Computed values

1. Cu5AgAl6 in P2/m: DFT (r2SCAN) (ρλ)_max (worst transport axis) 16.8 ×10⁻¹⁶ Ω m²
2. SrAu10Bi in Pmmm: DFT (r2SCAN) (ρλ)_max (worst transport axis) 27.1 ×10⁻¹⁶ Ω m²
3. C16H21N3 in Cc: r2SCAN+rVV10 heat of formation -0.05 eV atom⁻¹
4. MoCr4Ga in F-43m: DFT (r2SCAN) C11 360 GPa, C12 180 GPa, C44 113 GPa